[PBEsol on HSE06 geometries] polar orthorhombic hafnium dioxide in Pca21, complex formed by a substitutional La impurity at the Hf site and a substitutional Ta impurity at the Hf site, charge -1, spin 1/2, about C1 symmetry, nucleus: Hf with 7 O at 2.04 to 2.24 Å, 3.51 Å from the atom with the most spin (remark: hardly checked against measurements for such a metal; the electron may be partly the host's own; the isotropic part lacks core polarization): isotropic ¹⁷⁷Hf hyperfine coupling a = 21.2 MHz, axial ¹⁷⁷Hf hyperfine coupling b (A∥ = a + 2b) = 0.74 MHz
[rev-vdW-DF2] CH(ads) on NiSi2(111) with Si termination and a precoverage of 15.6 Si/nm², surface cell area 1.15 nm² (remark: the surface itself rearranges; an adsorbed state may be short-lived): net Bader charge on the adsorbate = -1.91 e, work function change on adsorption = -0.16 eV, highest harmonic wavenumber of the adsorbate = 2934 cm-1
[rev-vdW-DF2//r²SCAN+rVV10] Ge(110), with one H on each top Ge atom, etch step (*Ge)(*GeH)2Ge• + C2F6(g) → (*Ge)(*GeH)2GeF + CF3(CF2)(g) (the dangling bond taking F from C2F6), 1.36 nm² cell (remark: r2SCAN+rVV10 missed its lab check on barriers; semilocal DFT tends to lower or remove radicals' barriers): activation barrier (from the adsorbed state) = 1.06 eV, transition-state energy (relative to the separated reactants) = 0.89 eV, reverse barrier (from the adsorbed products) = 0.60 eV, overall barrier (largest rise from any state to a later one, desorption included) = 1.06 eV
[r2SCAN meta-GGA] hydrogen interstitial (H_i) in a-In-Mg-Zn-O with In:Mg:Zn = 3:1:2, site mean, EF set to the CBM, μ = ½E(H2) (remark: a learned potential made the glass; not checked against measurements): formation energy (charge +1) = -0.98 eV, formation energy (charge -1, counting only the hydride at -1) = 1.27 eV
[r²SCAN ΔSCF on r²SCAN+rVV10 geometries] bare, unpassivated (10-10) GaN, O atom (bonded to C) of intact adsorbed CoCp(CO)2, adsorbate coverage of 1.01 per nm² (remark: not checked against measurements): core-level O 1s binding-energy shift (relative to O bonded to C in gaseous CoCp(CO)2) = -0.73 eV, initial-state part of the O 1s shift (relative to O bonded to C in gaseous CoCp(CO)2) = 0.94 eV, final-state (screening) part of the O 1s shift (relative to O bonded to C in gaseous CoCp(CO)2) = -1.67 eV
[r2SCAN meta-GGA] amorphous phase of In-Ga-Zn-O with 1:2:1 cation stoichiometry, O atom (bonded to 2 Ga and 1 Zn at 1.83 to 1.97 Å), pristine structure from quench run 5 (remark: such values missed their lab check; a learned potential made the glass): quadrupole coupling C_Q of ¹⁷O = 5.41 MHz, field-gradient asymmetry η = 0.39
[harmonic transition-state theory on r²SCAN+rVV10//rev-vdW-DF2] reaction Ru(C6H6)(tmm)* → Ru(tmm)* + C6H6* on Ru(0001) precovered with 10.1 O per nm², 1.59 nm² cell, tmm: trimethylenemethane (remark: the same calculation in rev-vdW-DF2 missed its lab check on clean surfaces' barriers; the path may rise further; only an estimate, as no saddle converged; may be too fast, as any rise to the separated fragments isn't counted): log10 of the forward rate constant in s⁻¹ (200 °C) = 4.8, log10 of the forward rate constant in s⁻¹ (300 °C) = 6.2, log10 of the forward rate constant in s⁻¹ (400 °C) = 7.2, log10 of the reaction probability per collision from the gas (300 °C, if the layer doesn't block it) = -0.2
[PBE0-D3(BJ)/SMD//B3LYP-D4 with no outer waters] aqueous conversion of [Fe(CH2N5)(OH)(H2O)4] (octahedral, quintet, ligand bound by 1 ring N) to [Fe(CH2N5)(OH)(H2O)3] (trigonal bipyramidal, quintet, ligand bound by 1 ring N), balanced by liquid water; ligand, in any protonation state: 5-aminotetrazolate (remark: not checked against measurements): standard Gibbs energy change at 25 °C = -13.3 kJ/mol
[PBE0-D3(BJ) on r²SCAN+rVV10 geometries] a-InGaZnO4, reaction Zn-O + H2S → Zn-SH + H-O of one molecule with one Zn-O bond, at one 1.97 Å bond picked for a low transition state and for a low product, with the attacked Zn bonded to 4 O, and the leaving O to 2 Zn and 2 In at angles of 84°, 113° and 166° to the bond (remark: not checked against measurements; a learned potential made the glass; other bonds change too; the search is unsure in glasses with a metal): energy of the molecule beside the bond before it reacts (relative to the free gas and the empty glass) = 0.96 eV
[r²SCAN on HSE06 geometries] wurtzite AlN in P63mc, O on N's site next to Ti on Al's site, charge -1, spin 3/2, about C1 symmetry, nucleus: Al with 4 N at 1.81 to 1.90 Å, 3.2 Å from the atom with the most spin (remark: the isotropic part lacks core polarization): isotropic ²⁷Al hyperfine coupling a = 13.7 MHz, axial ²⁷Al hyperfine coupling b (A∥ = a + 2b) = 0.79 MHz
[RPBE on rescaled r²SCAN geometries] Ti2AlC in P63/mmc, Cl bound to the C vacancy, Cl coordinated by 6 Ti (remark: not checked against measurements): binding energy of interstitial Cl to the vacancy (positive if they attract, without zero-point energy) = 2.12 eV, binding energy of interstitial Cl to the vacancy (positive if they attract, with zero-point energy from r2SCAN) = 2.10 eV
[HSE06 on r²SCAN geometries] amorphous In-Ga-Zn oxide (In:Ga:Zn = 3:2:1), O atom (bonded to 1 In and 2 Ga; 3.83 Å from the defect) (the higher in coupling of 2 such) at an O vacancy holding one H (charge +1; as H on metal; the missing O was bonded to 1 In, 1 Ga and 1 Zn; nearest metals Ga at 1.8 Å, In at 2.1 Å, Zn at 2.3 Å, Ga at 3.1 Å and In at 3.7 Å) (remark: such values missed their lab check; a learned potential made the glass): quadrupole coupling C_Q of ¹⁷O = 5.96 MHz